DFT results

monoclinic TaSb2(001) on a rhombohedral RbErO2(10-14) substrate | r²SCAN+rVV10 with HSE06 band edges (remark: this method failed a lab check: a barrier's change between two metals on one substrate; 4f levels left out) | electron barrier 0.42 eV | hole barrier 4.67 eV
Y(0001)/CaF2(111) (fluorite type) | r²SCAN+rVV10 with HSE06 band edges | electron barrier 1.83 eV
monolayer SnO on W(110) | r²SCAN+rVV10 with HSE06 band edges (remark: the sheet didn't stay whole; this method failed a lab check: a barrier's change between two contacts, against spectra) | electron barrier 1.793 eV | hole barrier 2.195 eV
InAlP2(001) contacted by YIr | r²SCAN with HSE06 band edges (remark: this method failed its lab check) | electron barrier 0.84 eV | hole barrier 1.39 eV
a-Sc0.7Er0.3O1.5/GaN gate stack | r²SCAN with hybrid band edges (remark: a learned potential made the glass; this method failed a lab check: barrier for electrons; 4f levels left out) | electron barrier 1.648 eV
orthorhombic ZrSi(111) on a rhombohedral ZnSnO3(11-20) substrate | r²SCAN+rVV10 with HSE06 band edges (remark: this method failed a lab check: a barrier's change between two metals on one substrate) | electron barrier -0.20 eV | hole barrier 3.35 eV
Cu on O-terminated diamond(111) | r²SCAN with HSE06 band edges (remark: this method failed its lab check) | electron barrier 4.00 eV | hole barrier 1.29 eV
Rh on InAs(110) | r²SCAN with HSE06 band edges (remark: this method failed a lab check: a barrier's change between two contacts on one III–V crystal; this method failed a lab check: a barrier's change between two nitrides or other such compounds on Si or Ge) | electron barrier -0.51 eV | hole barrier 0.76 eV
P6/mmm YSi2(10-10) on Pnma CaSnO3(010) | r²SCAN+rVV10 with HSE06 band edges (remark: this method failed a lab check: a barrier's change between two metals on one substrate) | electron barrier 0.63 eV | hole barrier 3.58 eV
monolayer ZrSe2 on HfSiS | r²SCAN+rVV10 with HSE06 band edges (remark: this method failed a lab check: a barrier's change between two contacts, against spectra) | electron barrier 0.241 eV | hole barrier 0.802 eV
P4/mbm Ta3B2(100) on F-43m ZnTe(110) | r²SCAN+rVV10 with HSE06 band edges (remark: this method failed a lab check: a barrier's change between two metals on one substrate) | electron barrier 0.71 eV | hole barrier 1.32 eV
Si(111) contacted by PtSi | r²SCAN with HSE06 band edges (remark: this method failed its lab check) | electron barrier 0.65 eV | hole barrier 0.47 eV; vs measured: PtSi on Si: Schottky barrier for electrons 0.85 eV (typical value, lightly doped n-type), Schottky barrier for holes 0.2 eV (p-type, approximate value)
cubic YbHg(100) on a tetragonal SrMoO4(001) substrate | r²SCAN+rVV10 with HSE06 band edges (remark: this method failed a lab check: a barrier's change between two metals on one substrate) | electron barrier 0.43 eV | hole barrier 4.76 eV
cubic Cu3Au(100) on a HfO2(010) [Pbca] substrate | r²SCAN+rVV10 with HSE06 band edges (remark: this method failed a lab check: a barrier's change between two metals on one substrate) | electron barrier 1.42 eV | hole barrier 4.59 eV
Si(111) contacted by Ru2Si, with interfacial Zn | r²SCAN with HSE06 band edges (remark: this method failed its lab check) | electron barrier 0.71 eV | hole barrier 0.40 eV
a-La0.6Zr0.4O1.7/GaN gate stack | r²SCAN with hybrid band edges (remark: a learned potential made the glass; this method failed a lab check: barrier for electrons) | electron barrier 1.711 eV
Y3Si5 on AlAs(110) | r²SCAN with HSE06 band edges (remark: this method failed a lab check: a barrier's change between two contacts on one III–V crystal; this method failed a lab check: a barrier's change between two nitrides or other such compounds on Si or Ge) | electron barrier 0.68 eV | hole barrier 1.31 eV
ZnSe(110) contacted by ZrSi2 | r²SCAN with HSE06 band edges (remark: this method failed a lab check: a barrier's change between two contacts on one III–V crystal; this method failed a lab check: a barrier's change between two nitrides or other such compounds on Si or Ge) | electron barrier 0.75 eV | hole barrier 1.54 eV
AlGaN2(000-1) contacted by Au2Bi | r²SCAN with HSE06 band edges (remark: this method failed its lab check) | electron barrier 2.71 eV | hole barrier 1.47 eV
orthorhombic Ag3Sn(001) on an orthorhombic Sc2S3(001) substrate | r²SCAN+rVV10 with HSE06 band edges (remark: this method failed a lab check: a barrier's change between two metals on one substrate) | electron barrier 0.28 eV | hole barrier 1.66 eV
4H-SiC(000-1) contacted by CoSi2 | r²SCAN with HSE06 band edges (remark: this method failed its lab check) | electron barrier 1.45 eV | hole barrier 1.68 eV; vs measured: CoSi2 on SiC: Schottky barrier for electrons 1.05 eV (n-type, lightly doped), Schottky barrier for holes 1.9 eV (p-type, lightly doped)
β-Ga2O3(100) contacted by NiAs | r²SCAN with HSE06 band edges (remark: this method failed its lab check) | electron barrier 1.33 eV | hole barrier 2.85 eV
SnSe2 monolayer in contact with Ti(0001) | r²SCAN+rVV10 with HSE06 band edges (remark: the sheet didn't stay whole; this method failed a lab check: a barrier's change between two contacts, against spectra) | electron barrier 0.729 eV | hole barrier 0.706 eV
WSSe monolayer (S side down) in contact with PtTe | r²SCAN+rVV10 with HSE06 band edges (remark: this method failed a lab check: a barrier's change between two contacts, against spectra) | electron barrier 0.819 eV | hole barrier 1.111 eV
MoSi2(001)/Si(110) contact with N dopant atoms on interfacial Si sites, 1.59×10¹⁴/cm² | HSE06 (remark: another sort of site lies lower; a lone dopant may differ; an idealized interface; the same calculation in r2SCAN failed its lab check) | electron barrier 0.79 eV | hole barrier 0.36 eV
Ta2Co on GaN(10-10) | r²SCAN with HSE06 band edges (remark: this method failed its lab check) | electron barrier 0.65 eV | hole barrier 2.50 eV
cubic HoMg(100) on an orthorhombic SrV2O6(001) substrate | r²SCAN+rVV10 with HSE06 band edges (remark: this method failed a lab check: a barrier's change between two metals on one substrate; 4f levels left out) | electron barrier 0.55 eV | hole barrier 3.65 eV
P63/mmc Ti2AlC(0001) on I-42d MgGeP2(110) | r²SCAN+rVV10 with HSE06 band edges (remark: this method failed a lab check: a barrier's change between two metals on one substrate) | electron barrier 0.63 eV | hole barrier 1.46 eV
AlN(000-1) contacted by TaV2 | r²SCAN with HSE06 band edges (remark: this method failed its lab check) | electron barrier 1.86 eV | hole barrier 3.75 eV
a-Zr0.8La0.2O1.9/WSe2 monolayer gate stack | r²SCAN with hybrid band edges (remark: a learned potential made the glass; this method failed its lab check) | electron barrier 1.833 eV | hole barrier 2.112 eV
Ag(111)/ScPO4(100) (zircon type) | r²SCAN+rVV10 with HSE06 band edges | electron barrier 1.98 eV
amorphous Ga0.7Al0.3O1.09N0.27 on GaN | r²SCAN with hybrid band edges (remark: a learned potential made the glass; this method failed a lab check: barrier for electrons) | electron barrier 0.622 eV